Simulation summary

| Crystal | Space group | System | Method | Remark | E_form [eV per atom] |
|---|---|---|---|---|---|
| Mo4As5P | Cm | - | PET-MAD-S 1.6 (machine-learned potential) | - | -0.3 |
| Rb2PbSnGeSe4 | Cm, no. 8 | - | PBEsol | - | -0.7 |
| Mg2SnSiN4 | P222_1, no. 17 | - | HSE06 | - | -0.7 |
| Ca2Pd6Sb | C2/m, no. 12 | - | PBEsol | - | -0.6 |
| ZrSn3Se6Te2 | P1, no. 1 | - | r²SCAN+D3(BJ) | doubtful: it includes the strain energy of another functional's geometry | -0.6 |
| In6P4SbAs | Pm, no. 6 | - | WC | doubtful: it includes the strain energy of another functional's geometry | -0.2 |
| RuNi2Cu | P4/mmm, no. 123 | - | LDA | - | 0.1 |
| Ir2Sn | Pnma, no. 62 | - | PBEsol | - | 0.0 |
| SbNbO4 | C2/c | - | WC | doubtful: it includes the strain energy of another functional's geometry | -2.1 |
| ZrTiMo2C4 | C2/m | - | PBEsol | - | -0.5 |
| half-Heusler HfRhAs | - | - | PET-MAD-S 1.6 (machine-learned potential) | - | -1.1 |
| Au4Ag2LiCd2 | Cm, no. 8 | - | PBEsol | - | -0.2 |
| K2MnH6 | Fm-3m, no. 225 | - | RPA@r²SCAN | doubtful: it includes the strain energy of another functional's geometry | -0.2 |
| BaCa4Zn | P4/mmm, no. 123 | - | PBEsol | - | 0.0 |
| MoRh2 | Pnma, no. 62 | - | r²SCAN+SOC | doubtful: it includes the strain energy of another functional's geometry | -0.3 |
| Cs3Rb2CuSb2 | R-3m, no. 166 | - | r2SCAN | - | -0.5 |
| Sn6Te4Se | C2 | - | PBEsol | - | -0.2 |
| YAl5N6 | P2/m, no. 10 | - | r2SCAN | doubtful: it includes the strain energy of another functional's geometry | -1.4 |
| Nb2WMo2S10 | Cm, no. 8 | 2D form, 1-layer slab | PET-MAD-S 1.6 (machine-learned potential) | doubtful: it includes the strain energy of another functional's geometry | -1.1 |
| La3Pd2Ge4 | C2/m | - | MS2 | doubtful: it includes the strain energy of another functional's geometry | -1.0 |
| YLu3Ni16Cd4 | P-43m, no. 215 | - | MACE-MPA-0 (machine-learned potential) | - | -0.4 |
| Ti12Al6C5N | P-31m, no. 162 | - | r2SCAN | - | -0.9 |
| NaAcTe2 | R-3m, no. 166 | - | r²SCAN-L | doubtful: it includes the strain energy of another functional's geometry | -1.6 |
| La2Pt8NiPd | P-6m2, no. 187 | - | WC | - | -0.7 |